Sc3Sb (scandium antimonide) (space group #223)
functional: AM05
E_form: -0.50 eV/atom

InGaTe3 (indium gallium telluride) (space group #36)
functional: rVV10
E_form: -0.24 eV/atom

VIrGa (space group P-62m)
functional: MACE-MPA-0 (machine-learned potential)
E_form: -0.44 eV/atom

PbSn3S4 (lead tin sulfide) (space group #65)
functional: DFT (PBEsol)
E_form: -0.49 eV/atom

Pd-Ag-Sn compound PdAgSn4 (space group #123)
functional: MACE-MPA-0 (machine-learned potential)
E_form: -0.18 eV/atom

BaSr2In3Sn3H3 (space group #146)
functional: rSCAN
remark: doubtful: it includes the strain energy of another functional's geometry
E_form: -0.51 eV/atom

ZrTiNbN3 (space group P3m1)
functional: revTPSS
remark: doubtful: it includes the strain energy of another functional's geometry
E_form: -1.51 eV/atom

MgPb2SnTeS3 (space group Pm)
functional: DFT (r2SCAN)
E_form: -0.73 eV/atom

Sc2Rh4Cu2B (scandium rhodium copper boride) (space group #139)
functional: SevenNet-0 (machine-learned potential)
E_form: -0.72 eV/atom

Au-Ni-Sn compound Au2Ni3Sn2 (space group #166)
functional: DFT (r2SCAN)
E_form: -0.05 eV/atom

CdHgSeTe (space group P3m1)
functional: DFT (PBEsol)
E_form: -0.30 eV/atom

Sn2Cd3SSe4 (space group Imm2)
functional: DFT (PBEsol)
E_form: -0.45 eV/atom

Mg-Ir-Ag-Sn compound Mg4IrAgSn2 (space group #187)
functional: DFT (PBEsol)
E_form: -0.27 eV/atom

ordered Ta0.75Nb0.25As (space group #5)
functional: DFT (PBEsol)
E_form: -0.65 eV/atom

Ba2Sr2SbBr5 (space group #71)
functional: DFT (PBEsol)
E_form: -2.04 eV/atom

Lu-Au compound LuAu4 (space group #139)
functional: PET-OMAD-S (machine-learned potential)
E_form: -0.40 eV/atom

La-Ni-Al compound LaNi2Al3 (space group #191)
functional: DFT (r2SCAN)
E_form: -0.61 eV/atom

KInCl2 (potassium indium chloride) (space group #166)
functional: DFT (PBEsol)
E_form: -1.16 eV/atom

Sn3Si11 (tin silicide) (space group #119)
functional: hybrid DFT (HSE06)
remark: doubtful: it includes the strain energy of another functional's geometry
E_form: 0.12 eV/atom

CsO2F2 (space group #12)
functional: DFT (PBEsol)
E_form: -1.09 eV/atom

Pt2Ni4Al3Ge3 (space group I4/mmm)
functional: DFT (r2SCAN)
E_form: -0.37 eV/atom

Be4ZnCdSe6 (space group P1)
functional: PBEsol+D3(BJ)
E_form: -0.67 eV/atom

ordered Ga0.75Al0.25 (space group #221)
functional: rSCAN
E_form: 0.12 eV/atom

NiGa2Se4 (nickel gallium selenide) (space group #82)
functional: PET-OMat-S (machine-learned potential)
E_form: -0.41 eV/atom

Y4S3O4 (space group #38)
functional: optB88-vdW
remark: doubtful: it includes the strain energy of another functional's geometry
E_form: -3.22 eV/atom

Zr4AuCu (space group I422)
functional: DFT (PBEsol)
E_form: -0.27 eV/atom

ordered Ga0.6Al0.4P0.8Sb0.2 (space group #160)
functional: TM
remark: doubtful: the cell isn't fully relaxed
E_form: -0.33 eV/atom

CuCdZn5Se7 (copper cadmium zinc selenide) (space group #160)
functional: PET-OMat-S (machine-learned potential)
E_form: -0.59 eV/atom

Ta2WN3 (tantalum tungsten nitride) (space group #190)
functional: DFT (r2SCAN)
E_form: -0.90 eV/atom

Zr2Mo2C3Si (space group Imm2)
functional: DFT (r2SCAN)
E_form: -0.15 eV/atom

Be2Ge2BiSb3 (space group #5)
functional: rev-vdW-DF2
remark: doubtful: it includes the strain energy of another functional's geometry
E_form: 0.11 eV/atom

YSbO3 (space group #160)
functional: DFT (LDA)
remark: doubtful: it includes the strain energy of another functional's geometry
E_form: -2.73 eV/atom